Q: What does r²SCAN give for Co5Al4Si (space group P4/mmm, tetragonal) (remark: the magnetic order is undecided)?
A: The net magnetic moment μ is 0.2 μB/atom.

Task: estimate the r²SCAN result for Zn3InGaN4 (space group Pm).
Answer: density 6.49 g/cm³, ΔE vs. competing phases 32 meV/atom, cohesive energy per atom 3.35 eV atom⁻¹ and total DOS at the Fermi energy 0.02 per eV per atom